Computed values

Formula & Space group & Case & Method & Remark & Result \\
\hline
YNi2In & R-3m & (11-20) slab, thickness t = 8.8 Å & HLE17 & - & work function Φ 4.28 eV \\
Y6Al2C & Fm-3m & (111) slab, thickness t = 22.1 Å & HISS & - & electronic density of states near the Fermi level (within about 0.2 eV) 0.578 states/eV per atom \\
Rh2PtAl & I-4m2 & Ge replacing Al, 1-in-8 replacement & HSE03 & - & electronic density of states near the Fermi level (within about 0.4 eV) 0.819 states/eV per atom \\
Cs2RbTcO4 & I-42m & - & DFT-PBEsol & doubtful & hole effective mass (harmonic mean over directions) 4.856 m0 \\
TiCo2Al2 & R3m & - & DFT (LDA) & doubtful: it includes the strain energy of another functional's geometry & formation energy -0.17 eV/atom \\
ScPdAuAg & I-4m2 & (100) slab, thickness t = 4.0 Å & hybrid DFT (HSE06) & doubtful: it includes the strain energy of another functional's geometry & γ_surf 1.25 J m⁻² \\
La4BiAsSe2 & P2/m & neutral As self-interstitial, pure-element reservoirs, 32-atom supercell & hybrid DFT (HSE06) & doubtful: it includes the strain energy of another functional's geometry & defect formation enthalpy ΔHf 1.75 eV \\
ThRh2B2C & I4/mmm & (100) slab, thickness t = 5.8 Å & r2SCAN+SOC & - & electronic density of states near the Fermi level (within about 0.2 eV) 0.470 states/eV per atom \\
MgCd3S2Se2 & R3m & (11-20) surface, 8.4 Å film & DFT (r2SCAN) & - & ionization potential 6.18 eV \\
Sr2ZnGa4Ge3 & P-4m2 & - & DFT (r2SCAN) & - & cell length a 4.615 Å; lattice parameter c 10.07 Å \\
Sc5MoN6 & C2/m & (010) slab, thickness t = 4.7 Å & HSE12s & doubtful: it includes the strain energy of another functional's geometry & γ_surf 3.06 J m⁻² \\
PtGe2 & Pnnm & (110) surface, 4.2 Å film & PET-OMat-S (machine-learned potential) & - & γ_surf 0.79 J m⁻² \\